DFT results

crystal & symmetry & theory & formation energy per atom [eV atom⁻¹] \\
\hline
Ba2 In1 S5 Tb1 & Cmc21 & r2SCAN+rVV10 & -2.05 \\